Simulation summary

1. AgLiSe (F-43m, #216), neutral Ag vacancy: r2SCAN M_tot(with vacancy) − M_tot(pristine) 0.00 μ_B
2. Ti4VC2N3 (Immm): r2SCAN crystallographic density D_x 5.38 g/cm^3, signed distance to the hull of all other phases (positive above) 29 meV per atom, E_coh 6.77 eV atom⁻¹, N(E_F) 0.32 per eV per atom
3. CrB4 (Pnnm): revTPSS net magnetic moment μ 0.0 Bohr magnetons per atom
4. Cd3HgTeSe3(01-12) (R3m, #160): r²SCAN+rVV10 surface energy per unit area 0.4 J/m^2
5. Zn2Y11SrSe10 (P4/nmm, #129): r2SCAN shear modulus G 43 GPa, E-modulus 107 GPa
6. La2GeS (R-3m, #166): r2SCAN net magnetic moment μ 0.0 Bohr magnetons per atom
7. Cs2AgBiBr6 (Fm-3m): r²SCAN+rVV10 compression modulus 28 GPa; vs measured: bulk modulus = 27.3 GPa
8. TlAsF6 (R-3m): r2SCAN compression modulus 22 GPa
9. Ir2Mo2B (P63/mmc, #194): r2SCAN net magnetic moment μ 0.0 Bohr magnetons per atom
10. Ag2CuTi (Pmmn, #59): r2SCAN compression modulus 123 GPa
11. RbKPbSnBr2Cl4 (P-1): r²SCAN+rVV10 ΔE_f -1.6 eV atom⁻¹
12. α-Ga2O3: r²SCAN+rVV10 net magnetic moment μ 0.0 Bohr magnetons per atom
13. SnICl (Pca21): r²SCAN+rVV10 computed band-gap energy 3.0 eV
14. ZnMg2 (Fddd, #70): r2SCAN crystallographic density D_x 3.24 g/cm^3, signed distance to the hull of all other phases (positive above) 6 meV per atom, E_coh 1.71 eV atom⁻¹, N(E_F) 0.40 per eV per atom
15. BiYO4 (Pbcm, #57): HSE06+D3 computed band-gap energy 2.6 eV
16. Bi7Mg8(01-13) (P-3m1, #164): r²SCAN+rVV10 surface energy per unit area 0.4 J/m^2
17. NiCu3K4S5 (Pm, #6): r2SCAN (remark: the magnetic order is undecided) net magnetic moment μ 0.1 Bohr magnetons per atom
18. Sr8SiBi2Te3 (C2, #5): HSE06 computed band-gap energy 1.5 eV
19. Mo4W5S30(0001) (P3, #143), against: water: HSE06, as a correction to r²SCAN+rVV10 ionisation energy calculated with HSE06 6.09 eV, HSE06 electron affinity 3.81 eV
20. Sc4Ni5Mg10O21 (C2/m, #12): HSE06 computed band-gap energy 5.3 eV
21. CaRb3IO6 (R-3c, #167): r2SCAN average surface energy γ_avg of the Wulff particle 0.46 J/m^2, Wulff area fraction of the main facet family 77 %, flatness of the equilibrium crystal shape 1, elongation of the equilibrium crystal habit 3.03, sphericity Ψ of the equilibrium particle shape 0.80, formation energy at a particle size of 5 nm -1.552 eV atom⁻¹
22. ZrPd2Te4 (P3m1, #156): vdW-DF-cx net magnetic moment μ 0.0 Bohr magnetons per atom
23. TiSc3C2 (Pmma, #51): r2SCAN ΔE_f -0.6 eV atom⁻¹
24. GaTa4Se9 (P3m1): r²SCAN+rVV10 crystallographic density D_x 6.04 g/cm^3, signed distance to the hull of all other phases (positive above) 193 meV per atom, E_coh 5.04 eV atom⁻¹, N(E_F) 0.45 per eV per atom